Simulation summary

We ran DFT (r2SCAN) on a Ga atom (bonded to 4 O; 2.72 Å from the defect) at interstitial H (charge -1; as H on metal; nearest metals Zn at 1.6 Å, Ga at 1.8 Å, Ga at 2.7 Å, In at 3.1 Å and Ga at 3.3 Å) in amorphous InGaZnO4 (a-InGaZnO4) (remark: not checked against measurements; a learned potential made the glass; usually not the lowest form at this charge; without the cell's charged background, about 0.2 eV higher per unit of positive charge; with the core hole its sign may differ) and found that its initial-state contribution to the Ga 1s binding energy shift from the average over Ga atoms in the defect-free film is 0.01 eV and its Ga 1s binding energy shift in the initial-state approximation, relative to the same atom without the defect is -0.07 eV.